{"compound": "Ta3VO10", "space_group": "Pm", "system": "+3% biaxial strain in the (001) plane", "method": "PET-MAD-S 1.6 (machine-learned potential)", "energy relative to the unstrained cell [meV/atom]": 16.65, "mean in-plane stress, positive in tension [GPa]": 6.198}
{"compound": "Y3Ga2Al3N8", "space_group": "#6", "method": "MACE-MPA-0 (machine-learned potential)", "formation energy [eV per atom]": -1.11}
{"compound": "Ga4Te3Se", "space_group": "P3m1", "method": "PBE+D3(BJ)", "remark": "doubtful: the gap is so narrow that the bands may be inverted", "hole mass (harmonic mean over directions) [m_e]": 0.132}
{"compound": "B7N4P3", "space_group": "#160", "method": "GGA-PBE", "density of states within about 0.4 eV of the Fermi level [states/eV per atom]": 0.039}
{"compound": "Ga4TeSeS2", "space_group": "#156", "system": "-3.6% isotropic strain within the (0001) plane", "method": "PBE+D3(BJ)", "strain normal to the (0001) plane [%]": 2.285}
{"compound": "full-Heusler VFe2Al", "system": "+2% isotropic strain within the (110) plane", "method": "r²SCAN", "volume [Å³ per atom]": 11.6}
{"compound": "LuScO2I2", "space_group": "P4mm", "method": "HSE", "calculated smallest direct gap [eV]": 4.009}
{"compound": "In4Se3S", "space_group": "#156", "method": "PBE+D3(BJ)", "elastic constant C13 [GPa]": 12.55, "elastic constant C33 [GPa]": 37.00, "elastic constant C44 [GPa]": 8.78, "Poisson's ratio (Hill average)": 0.276}